DFT results

[r²SCAN+rVV10 on rescaled rev-vdW-DF2 geometries] Mg in place of one Si atom 2.8 Å below the Si/Ti-terminated C54-TiSi2(131) surface, axes a < b < c (remark: the same calculation in rev-vdW-DF2 missed its lab check on pure metals): Mg-for-Si substitution energy vs. solid magnesium and silicon = 1.55 eV, E_seg (vs. equivalent site 4.6 Å deep, negative when this site is preferred) = -0.05 eV
[r²SCAN+rVV10 on rescaled rev-vdW-DF2 geometries] single In-for-Si substitution in the top atomic plane of the Mo/Si-terminated tetragonal MoSi2(110) slab, In displaced from the lattice site after relaxation (remark: the same calculation in rev-vdW-DF2 missed its lab check on pure metals): substitutional impurity formation energy (μ_In set by gaseous InH3 minus 3/2 H2, μ_Si by bulk solid Si) = -1.65 eV, E_seg (vs. equivalent site 4.5 Å deep, negative when this site is preferred) = -1.95 eV